DFT results

When PdHf2O5 in P2_1/c, no. 14 is calculated with r2SCAN meta-GGA, the density is 9.72 g/cm³, the energy above competing phases is 127 meV/atom and the cohesive energy is 6.75 eV/atom.

When Ti5Mn4Ga in P4/mmm, no. 123 is calculated with GGA-PBEsol, the density is 6.63 g/cm³, the energy above competing phases is 5 meV/atom and the states at Fermi level is 0.78 per eV per atom.